First-principles data

MVS run on PuCl3 [P63/m] finished: magnetic moment per atom = 1.25 μB per atom